Simulation summary

Calculations on the Se_Si-v_Si complex in diamond cubic silicon (0 charge state, spin-1, near-C_3v symmetry) with DD-PBE0 on HSE06 geometries (remark: such values missed their lab check; the ground state is unsure; not corrected for spin contamination) yield a DSS of 683 MHz and an unsigned ZFS E value (electron spin dipolar term only) of 0.00 MHz.

With DD-PBE0 on HSE06 geometries, we obtain for the F_C-v_Si complex in 4H-silicon carbide (4H polytype, charge state +1, S = 1, at the hexagonal Si and quasi-cubic C sites, approximately Cs symmetry) (remark: such values missed their lab check; not corrected for spin contamination; values under 150 MHz may be the supercell's) a DSS of 1844 MHz and an unsigned ZFS E value (electron spin dipolar term only) of 32 MHz.